Calculated properties

| formula | space group | case | method | remark | result |
|---|---|---|---|---|---|
| monoclinic HfO₂ | #14 | Os-for-Hf substitution, charge state +1, total spin 3/2, approximate point group C1 | DD-PBE0 on HSE06 geometries | - | net spin on all the Hf atoms 0.05 electrons; net spin on all the O atoms 0.83 electrons; net spin on all the Os atoms 2.11 electrons |
| alpha-quartz SiO₂ | - | Hf–S complex (Hf_Si–S_O), lowest-energy configuration for each charge state | DFT-HSE06 | not checked against measurements | lowest principal value of the elastic dipole (positive if it expands the crystal) (charge 0) 2.8 eV; middle principal value of the elastic dipole (positive if it expands the crystal) (charge 0) 8.7 eV; highest principal value of the elastic dipole (positive if it expands the crystal) (charge 0) 15.7 eV |
| an O vacancy near the interface of SiO2 on the polar faces of Al0.25Ga0.75N | - | 3.0 Å into the amorphous SiO2 from interface 1, the metal face, (0001), of Al0.25Ga0.75N against SiO2, total charge 0, reaction: Si-Si + H2O → Si-OH + H-Si | r²SCAN + transition-state theory with a kT/h prefactor | one path at one site in one model; may include a change elsewhere in the stack; not checked against measurements | log10 of the zero-point-corrected forward rate per second (at 125 °C) -28.3; log10 of the zero-point-corrected forward rate per second (at 400 °C) -11.2; log10 of the zero-point-corrected reverse rate per second (at 125 °C) -21.5; log10 of the zero-point-corrected reverse rate per second (at 400 °C) -7.2 |
| redox pair [MoO₂Cl₂(OH)(H₂O)]⁻ (oxidized form) / [MoOCl₂(OH)₃]²⁻ (reduced form) in aqueous solution | - | - | LC-ωPBE-D3(BJ)/SMD//B3LYP-D4 with no outer waters and a literature proton hydration energy | the same calculation in ωB97M-V/SMD missed its lab check; the method's mean absolute error on like measurements is 0.44 V | standard reduction potential vs SHE -0.28 V |
| Ge(001)-(2×1) with no spectator adsorbates around the reaction site | - | reaction SiHCl2* → SiCl2* + H* (decomposition of an adsorbed fragment; the group's H moves to a surface Ge atom that is bonded to its site, and its Si atom bonds to a surface Ge atom that is bonded to its site) at neighbouring atoms of two dimers in one row (Ge-SiHCl2 and Ge-H), 2.56 nm² slab cell | rev-vdW-DF2//r²SCAN+rVV10 | not checked against measurements; the reference surface relaxed to a lower form | reaction energy 0.19 eV; reaction energy (to the product, at the best site found) -0.08 eV |
| gas-phase reaction MoH2Cp2 + Si(OCH3)(OSiH3)3 → MoH(CH3O)Cp2 + SiH(OSiH3)3 | - | second reactant: a molecular model of a methoxy group; surface modeled: silica | PBE0-D3(BJ)//ωB97X-D3(BJ) | not checked against measurements | reaction enthalpy at 298 K 138.4 kJ/mol |
| a Si dangling bond (backed by two N and one O) with As in place of the Si near the interface of Si4O5N2 on Si(001) | - | 1.9 Å into the amorphous Si4O5N2 from interface 1 | HISS | one site in one model; not checked against measurements | passivation reaction energy (negative if exothermic) exchanging atoms with grey As and Si (Fermi level at mid-gap of Si) 2.04 eV |
| thermal ALD of Cu on Cu(111) from Cu(hfac)(cod), then O3 | - | doses: 10 Pa for 2 s then 100 Pa for 10 s, with 5 s purges, cod: 1,5-cyclooctadiene, hfac: hexafluoroacetylacetonate | a mean-field microkinetic model on RPBE//rev-vdW-DF2 (worse than guessing on published processes) | this model missed its lab check; the growth of metal is probably false, as such processes give oxides; the precursor already loosens a ligand as it lands; the model has no sink for the precursor's carbon, so any that stays limits growth; saturation is unsure, as dense layers rebuild the surface; no growth of Cu, with solid CuO favoured; that may be false, as this functional puts deposition too far uphill | net Cu growth per cycle (100 °C) 0.00 atoms/nm²; net Cu growth per cycle (200 °C) 0.00 atoms/nm² |
| amorphous InGaZnO_x (In/Ga/Zn molar ratio 3/1/1) | - | In atom (neighbours O at 2.10, 2.14, 2.17, 2.19, 2.35 and 2.43 Å; nearest metal Ga at 2.87 Å; 2.62 Å from the defect) at interstitial H (charge +1; as a hydroxyl; nearest metals Zn at 2.3 Å, In at 2.6 Å, In at 2.6 Å, In at 2.6 Å and In at 3.0 Å) | LAK on r²SCAN geometries | such values missed their lab check, which had only other elements; a learned potential made the glass; the structure isn't a minimum in HSE06; includes a lasting rearrangement of the glass | quadrupole coupling C_Q of ¹¹⁵In -233 MHz; field-gradient asymmetry η 0.69 |
| TiC (titanium carbide) | #225 | P interstitial migration, ground state P on a C site with the C atom pushed out, 1 bar P2, dilute limit, no compound formation | RPBE + harmonic transition-state theory on rescaled r²SCAN geometries and vibrations | not checked against measurements; the lowest interstitial has a host atom off its site, which may take a high barrier to reach; in the undisturbed crystal it would dissolve less, bind to vacancies more strongly and perhaps move faster; a lower path may have been missed; reaching this path from the most stable site may cost more | log10 of the permeability in atoms/(m s) (100 °C) -72.1; log10 of the permeability in atoms/(m s) (400 °C) -32.1; log10 of the permeability in atoms/(m s) (800 °C) -13.5 |
| reaction of the F⁻ anion with the silicon nitride model compound Si(NH₂)₃-NH₂ to break the Si–N bond under aqueous conditions | - | no added explicit waters, c(etchant) = 1 mol dm⁻³, via an associative pathway | ωB97M-V/SMD//B3LYP-D4 | this method missed its lab check; with so few waters the barrier may be far off; ωB97M-V's Si-N barriers are far below those from measured etch rates | Gibbs energy barrier at 25 °C (largest rise from the reactants or any minimum reached first) 103.7 kJ/mol; log10 of the Eyring rate per bond in s⁻¹ (25 °C, 1 mol/L of etchant) -5.4; log10 of the second-order Eyring rate constant per bond in L mol⁻¹ s⁻¹ (25 °C, dilute limit) -5.4 |
| bare monoclinic ZrO2(-111) | - | surface Zr atom (bonded to 6 O, and to Cl of the adsorbate; 1.3 Å below the adsorbate-free surface's top heavy atom; one of 4 alike) beside reacted GeCl4 (split into Cl3Ge (on O and Zr) and Cl (on Zr)), coverage 0.75 per nm² | r²SCAN on r²SCAN+rVV10 geometries | other products may be lower | Bader charge of Zr (ground state) 2.63 e; Bader charge of Zr (with the core hole, counting its charge) 2.65 e; range of the initial-state Zr 3d5/2 shifts over the like atoms (highest less lowest) 0.34 eV |